Calculations on In2BiSe4 in P4/nnc with HSEsol yield a calculated E<sub>g</sub> of 2.23 eV.